Calculated properties

When Mo4CoGaSe2S6 in R3m is calculated with DFT-r2SCAN, the formation energy per atom is -0.76 eV per atom.
When Sc6Se5S in C2/m is calculated with DFT-PBEsol, the formation energy per atom is -1.76 eV per atom.
We ran vdW-DF-cx on Ba2HgSb2 in Cmc21 (remark: doubtful: it includes the strain energy of another functional's geometry) and found that its formation energy per atom is -0.97 eV per atom.
When BaRh4Sn6 in I-42m is calculated with optB88-vdW (remark: doubtful: it includes the strain energy of another functional's geometry), the formation energy per atom is -0.38 eV per atom.
When Zr3TiV8N4 in I4mm is calculated with SG4, the formation energy per atom is -0.92 eV per atom.
We ran PET-OMat-S (machine-learned potential) on Sc2Pd2Pb in P4/mbm and found that its formation energy per atom is -0.77 eV per atom.
We ran DFT-HSE06 on Sr4Ca3 in I4/mmm (remark: doubtful: it includes the strain energy of another functional's geometry) and found that its formation energy per atom is 0.03 eV per atom.
When ScO2 in C2/m is calculated with DFT-HSE06, the formation energy per atom is -3.03 eV per atom.
We ran r2SCAN+D3(BJ) on Rb2PdO2 in Cmc21 and found that its formation energy per atom is -1.15 eV per atom.
We ran PET-OMat-S (machine-learned potential) on Nb3MoRu2 in Cmmm and found that its formation energy per atom is -0.20 eV per atom.
When ordered Cs0.75Rb0.25F2 in Immm is calculated with DFT-r2SCAN, the formation energy per atom is -1.86 eV per atom.
We ran DFT-PBEsol on Pt12Ni3Cu in P4/mmm and found that its formation energy per atom is -0.07 eV per atom.